Calculated properties

r2SCAN meta-GGA gives an O vacancy with added N near the interface of amorphous SiO2 on amorphous InGaZnO4 (model 2) (1.2 Å into the amorphous InGaZnO4 from interface 1) (remark: one site in one model; the glass itself may hold the carrier; the defect moves or rebonds away from this site; includes a wider rearrangement of the stack; an unsure charge correction; its depth differs with its charge; the same calculation in HSE06 missed its lab check) an E_t − E_v (+5/+4), a-InGaZnO4 of 0.71 eV.